Ag$_{4}$Hg$_{3}$ZnAu$_{4}$O$_{16}$ (space group #81) was studied in Meep, on r²SCAN+rVV10 with the gap of HSE06, where its efficiency η of a metalens zone (λ = 633 nm) equals 30 %.

Cd$_{3}$Ga$_{2}$Si$_{2}$As$_{2}$P$_{2}$S$_{4}$ (space group #3) was studied in Meep, on r²SCAN with the gap of HSE06, where its efficiency η of a metalens zone (λ = 633 nm) equals 80 %.

zinc tungsten molybdenum oxide (Zn$_{2}$WMo$_{2}$O$_{8}$) (space group #36) was studied in Meep, on r²SCAN with the gap of HSE06, where its efficiency η of a metalens zone (λ = 633 nm) equals 67 %.

half-Heusler LiMgP (space group F-43m) was studied in Meep, on r²SCAN with the gap of HSE06, where its efficiency η of a metalens zone (λ = 633 nm) equals 69 %.